At the r2SCAN shifted to the HSE06 gap level, indium aluminum oxide (InAlO3) (Pnma, No. 62) shows a photon energy at which the direct absorption coefficient reaches 1 μm⁻¹ of 4.31 eV, a computed excess of the optical onset over the energy gap of 0.17 eV, a photon energy at which the direct absorption coefficient reaches 10 μm⁻¹ of 4.98 eV, an optical absorption coefficient for vertical transitions at a wavelength of 589 nm of 0.00 per μm and an ideal PCE at 0.5 μm absorber thickness (direct transitions only) of 0.0 %. According to r2SCAN+rVV10, RbAg2AsSe4 (I222, No. 23) has a splitting of the top two valence bands of 1.14 eV.